Computed values

At the r2SCAN+U level, Cd₂Pd₃O₈ (#12) shows a κph,a (300 K, r2SCAN+U BTE) of 9.35 W/(m K), a b-axis κL at 300 K from the phonon BTE with r2SCAN+U of 14.15 W/(m K), a lattice thermal conductivity along the c axis at 300 K (BTE, r2SCAN+U) of 14.09 W/(m K), a largest eigenvalue of κ_lat (r2SCAN+U, phonon BTE, T = 300 K) of 14.15 W/(m K), a Λ50 (r2SCAN+U phonon BTE, 300 K) of 73.9 nm and an average κL at 300 K without isotope scattering (r2SCAN+U, phonon BTE) of 12.48 W/(m K).
At the r2SCAN+U level, BaCu₃O₄ (#65) (remark: without scattering by spins) shows a κph,a (300 K, r2SCAN+U BTE) of 7.08 W/(m K), a b-axis κL at 300 K from the phonon BTE with r2SCAN+U of 6.74 W/(m K), a lattice thermal conductivity along the c axis at 300 K (BTE, r2SCAN+U) of 2.83 W/(m K), a largest eigenvalue of κ_lat (r2SCAN+U, phonon BTE, T = 300 K) of 7.08 W/(m K) and an average κL at 300 K without isotope scattering (r2SCAN+U, phonon BTE) of 5.58 W/(m K).